DFT results

formula & symmetry & case & method & remark & result \\
\hline
WNi2Ir2 & C2/m & - & DFT (r2SCAN) & - & Curie temperature 73 K; mean field temperature 86 K; Curie Weiss temperature 86 K; magnon bandwidth 193 meV \\
KTlO$_2$ & R$\bar{3}$m, No. 166 & O self-interstitial & hybrid DFT (HSE06) & - & transition level above valence band (+2/+1) 0.12 eV; transition level below conduction band (+2/+1) 1.96 eV \\
eta-Ti$_3$Zn$_3$O & - & - & DFT (r2SCAN) & - & lowest plasmon 14.70 eV \\
Rh$_2$Pt$_3$Sn & Fddd, No. 70 & - & DFT (r2SCAN) & - & field gradient Vzz (Rh) 2.26 ×10²¹ V/m² \\
Mn$_2$Pd$_3$Al & P2/m, No. 10 & - & r2SCAN + spin-orbit coupling & - & orbital moments (spins along [4 0 −1], Mn) 0.011 μB; orbital moments (spins along b, Mn) 0.012 μB \\
LiV3Cl8 & R-3m & - & DFT (r2SCAN) & - & Curie temperature 21 K; mean field temperature 29 K; Curie Weiss temperature 29 K; magnon bandwidth 9.0 meV; spin wave stiffness 20 meV Å²; exchange stiffness 0.25 pJ/m \\
LiPrO$_2$ & P2$_1$/c, No. 14 & Fe incorporated on the Li sublattice & r2SCAN with HSE06 band edges & further charges may be stable & classical barrier to nonradiative capture (electron capture at charge +2) 0.67 eV \\
Ti$_2$RuIr & P4/mmm, No. 123 & - & DFT (r2SCAN) & - & field gradient Vzz (Ir) -10.8 ×10²¹ V/m²; field gradient's asymmetry (Ir) 0.00; quadrupole coupling size (Ir) 213 MHz; highest NQR line (Ir) 107 MHz \\
MnBe2 & P63/mmc & - & r2SCAN + spin-orbit coupling & - & magnetic anisotropy constant 0.20 MJ/m³; magnetic anisotropy energy 0.034 meV per magnetic atom \\
Mg$_2$ScWO$_6$ & P1, No. 1 & - & r2SCAN+U & - & rms displacement along one axis at 0 K (Mg) 0.050 Å; rms displacement along one axis at 0 K (Sc) 0.040 Å; rms displacement along one axis at 0 K (W) 0.026 Å; rms displacement along one axis at 0 K (O) 0.054 Å \\
CsTl$_2$IrBr$_8$ & P2/m, No. 10 & - & r2SCAN+rVV10 & - & sizes of spin moments (with spin-orbit coupling, Ir) 0.04 μB; net spin moment (with spin-orbit coupling) 0.09 μB per formula unit \\
ordered Mg$_{0.8}$Cd$_{0.2}$Te & P3m1, No. 156 & n-type carriers & HSE06 + spin-orbit coupling & - & Seebeck coefficient at 300 K (doping 1e+18 per cm³) -295 μV/K; Seebeck coefficient at 300 K (doping 1e+19 per cm³) -108 μV/K; Seebeck coefficient at 300 K (doping 1e+20 per cm³) -21 μV/K \\
WGe$_2$ & Pnma, No. 62 & n-type carriers & r2SCAN + spin-orbit coupling & The undoped crystal's own electrons and holes change the coefficient by 10 μV/K or more up to 10²⁰ per cm³ at 300 K, up to 10²¹ at 600 K and up to 10²¹ at 900 K, and the second set's often at heavier doping and lower temperature too. Those values, of which some even have their sign reversed, hang on the overlap, and on giving electrons and holes the same relaxation time. HSE06 gives these bands no gap & Seebeck coefficient at 900 K (doping 1e+18 per cm³) 5 μV/K \\
PdPt3Ge2 & Pmc21 & - & DFT (r2SCAN) & - & field gradient's asymmetry (Pd) 0.74 \\
Mn$_4$Ni$_{15}$Ge & P4/mmm, No. 123 & - & r2SCAN + spin-orbit coupling & - & magnetic anisotropy constant -0.014 MJ/m³; magnetic anisotropy energy -0.0011 meV per magnetic atom \\
AuIn5Se8 & P-42m & 197Au Mössbauer spectrum & r2SCAN+rVV10 & - & quadrupole splitting (Au) 0.06 mm/s; field gradient Vzz (Au) 0.55 ×10²¹ V/m²; field gradient's asymmetry (Au) 0.00 \\
BiCoSe & Pmn21 & - & DFT (r2SCAN) & - & states at Fermi level with spin-orbit coupling 0.18 per eV per atom \\
Mg3PtBi & P21/m & - & DFT (r2SCAN) & - & field gradient Vzz (Pt) 23.8 ×10²¹ V/m²; field gradient's asymmetry (Pt) 0.35 \\
pyrochroite Mn(OH)$_2$ & P$\bar{3}$m1, No. 164 & - & r2SCAN + spin-orbit coupling & - & magnetic anisotropy constant 0.075 MJ/m³; magnetic anisotropy energy 0.020 meV per magnetic atom \\
Na2LiHgCl5 & Cmc21 & - & r2SCAN+rVV10 & - & quadrupole coupling size (Hg) 99.3 MHz; highest NQR line (Hg) 50.1 MHz \\
BaAgSb & P6$_3$/mmc, No. 194 & - & r2SCAN + spin-orbit coupling & The undoped crystal's own electrons and holes change the coefficient by 10 μV/K or more up to 10¹⁸ per cm³ at 300 K, up to 10¹⁹ at 600 K and up to 10¹⁹ at 900 K, and the second set's often at heavier doping and lower temperature too. Those values hang on the gap, and on giving electrons and holes the same relaxation time. r2SCAN usually makes a gap too narrow. HSE06 gives these bands a gap of 0.33 eV & undoped Seebeck coefficient (c, 300 K) 1 μV/K; undoped Seebeck coefficient (c, 600 K) 5 μV/K \\
Ba$_5$P$_3$ & P6$_3$/mcm, No. 193 & - & hybrid DFT (HSE06) & - & calculated band gap 0.77 eV \\
MgNi$_{14}$Ir & Amm2, No. 38 & - & r2SCAN + spin-orbit coupling & - & magnetic anisotropy constant 0.45 MJ/m³; magnetic anisotropy energy 0.033 meV per magnetic atom; magnetic anisotropy field 1.7 T; magnetic hardness parameter 1.14; bound on the energy product 87 kJ/m³ \\
Ba$_6$P$_3$Cl$_2$ & C2/m, No. 12 & - & r2SCAN+rVV10 & - & net magnetic moment 0.00 μB per atom \\
TlI(111) (Cmcm) contacted by TiSi$_2$(001) (Cmcm) & - & - & r2SCAN+rVV10 with HSE06 band edges & this method failed a lab check: a barrier's change between two metals on one substrate & electron barrier 0.78 eV \\
Cs2RbZnF6 & Fm-3m & - & hybrid DFT (HSE06) & - & sizes of the largest moments within atomic spheres (Zn) 0.30 μB; sizes of the largest moments within atomic spheres (F) 0.12 μB \\
IrPdZnAl & P4mm, No. 99 & - & DFT (r2SCAN) & - & field gradient Vzz (Ir) 3.06 ×10²¹ V/m²; field gradient's asymmetry (Ir) 0.00; quadrupole coupling size (Ir) 60.4 MHz; highest NQR line (Ir) 30.2 MHz \\
perovskite BiInO$_3$ & Pna2$_1$, No. 33 & N incorporated on the O sublattice, site 4a at 0.05 0.61 0.46 & r2SCAN with HSE06 band edges & - & classical barrier to nonradiative capture (electron capture at charge 0) 1.93 eV \\
Ag(111)/Bi$_2$Se$_3$ monolayer contact & - & - & r2SCAN+rVV10 with HSE06 band edges & this method failed a lab check: a barrier's change between two contacts, against spectra & electron barrier -1.011 eV; hole barrier 1.783 eV \\
rhombohedral MoS$_2$ & - & S-on-Mo antisite, in the growth that favours it most & r2SCAN+rVV10 with HSE06 band edges & - & formation energy with Fermi level in mid gap 3.50 eV \\
V$_2$CoIr$_2$CuAl$_2$ & P$\bar{4}$m2, No. 115 & - & r2SCAN + spin-orbit coupling & - & magnetic anisotropy constant 0.60 MJ/m³; magnetic anisotropy energy 0.40 meV per magnetic atom; magnetic anisotropy field 5.8 T; magnetic hardness parameter 3.31; bound on the energy product 14 kJ/m³ \\
Na2CePaSe4 & P2/m & - & r2SCAN+rVV10 & - & states at Fermi level with spin-orbit coupling 0.42 per eV per atom \\